According to DSH, aluminum on the boron site in Rb2B2Se7 (P-1, #2) (sublattice concentration 1/8) has a calculated largest energy gap near the Fermi level of 3.702 eV and a calculated energy of the lowest unoccupied state relative to the highest occupied state of 3.702 eV.

At the DFT (LDA) level, a neutral S vacancy (site 2 of 4) in AgPS4 (P-1) (36-atom cell) shows a calculated largest energy gap near the Fermi level of 0.603 eV and a calculated energy of the lowest unoccupied state relative to the highest occupied state of 0.000 eV.

Experiment gives undoped GeS2 (phase not stated) a band gap of 3.4 eV. According to r2SCAN+D3(BJ), silicon on the germanium site (site 1 of 2) in GeS2 (Fdd2, #43) (sublattice concentration 1/12) has a calculated largest energy gap near the Fermi level of 2.790 eV and a calculated energy of the lowest unoccupied state relative to the highest occupied state of 2.790 eV.

At the MS1 level, a 2D sheet of PdSeO3 shows a calculated largest energy gap near the Fermi level of 0.838 eV and a calculated energy of the lowest unoccupied state relative to the highest occupied state of 0.838 eV.